First-principles data

Pt$_3$Zn$_3$Sn$_2$ (Pm, No. 6), +1.6% strain applied along the [010] axis | SevenNet-0 (machine-learned potential) | volume: 19.0 Å³/atom
W$_2$Mo$_2$Se$_3$STe$_4$, 2D sheet, biaxial strain ε$_∥$ = +1% | Stillinger-Weber (force field) | energy relative to the unstrained cell: 2.435 meV/atom | mean in-plane stress, positive in tension: 1.132 N/m
HfMo5CN5 (P3m1), -2.25% biaxial strain in the (0001) plane | PBE | lattice constant a: 2.838 Å | lattice constant c: 17.39 Å | density: 10.14 g/cm³ | mean distance to the nearest neighbour: 2.170 Å | shortest distance from Mo to its first shell of neighbours: 2.157 Å | longest distance from Mo to its first shell of neighbours: 2.201 Å
Zn$_4$S$_3$Se (P3m1, No. 156) | Stillinger-Weber (force field) | volume: 20.6 Å³/atom
In$_2$GaAlO$_6$ (R3, No. 146), -1% strain applied along the [0001] axis | HSE06@PBE | calculated band gap: 3.84 eV
TaSiC2 (P63mc) | MACE-MPA-0 (machine-learned potential) | elastic constant C44: 38.27 GPa
Si8Ge3C3Sn2 (P3m1) | r2SCAN | density of states within about 0.4 eV of the Fermi level: 0.165 states/eV per atom
InGaN2 (R3m), +1% uniaxial strain along [0001] | PBEsol | lattice constant a: 3.342 Å | lattice constant c: 16.71 Å | density: 6.548 g/cm³ | mean distance to the nearest neighbour: 1.997 Å | shortest distance from In to its first shell of neighbours: 2.110 Å | longest distance from In to its first shell of neighbours: 2.178 Å
MoZrN$_2$ (P$\bar{6}$m2, No. 187) | PBEsol | formation energy: -1.04 eV/atom
InTe, sheet | SevenNet-0 (machine-learned potential) | mean in-plane Young's modulus of the sheet: 27.77 N/m
SnGeO4 (P2/c), +1% biaxial strain in the (001) plane | PBE (remark: doubtful) | hole mass (harmonic mean over directions): 3.958 m_e
W$_2$SeTe$_3$ (Pm, No. 6) | r2SCAN+D3(BJ) | formation energy: -0.21 eV/atom